Simulation summary

1. bare Ru(0001), surface Ru atom (bonded to 9 Ru, and to P of the adsorbate; 0.1 Å above the adsorbate-free surface's top heavy atom) beside intact adsorbed PCl3, coverage 0.99 per nm²: r2SCAN ΔSCF on r2SCAN+rVV10 geometries (remark: its lab check passed, but had no case like this; at best metastable, as a reacted form is lower) core-level Ru 3d5/2 binding energy (from the Fermi level, calibrated to one measured line) 279.82 eV, core-level Ru 3d5/2 binding-energy shift (relative to the substrate's own line) -0.17 eV, initial-state part of the Ru 3d5/2 shift (relative to the substrate's own line) -0.29 eV, final-state (screening) part of the Ru 3d5/2 shift (relative to the substrate's own line) 0.12 eV